Computed values

Compound & Space group & Functional & Result \\
\hline
FeTiOsO6 & P312 & r2SCAN+U & density ρ 6.85 g cm⁻³ \\
Ca$_2$CoSiO$_6$ & No. 14 & r2SCAN+U & calculated direct gap E$_g$^dir 1.03 eV \\